Within r²SCAN+rVV10, a (10-2)-oriented LiTl<sub>2</sub>In<sub>3</sub>F<sub>12</sub> surface in P2<sub>1</sub>/c (alt. termination) is found to have a surface formation energy of 0.45 J/m².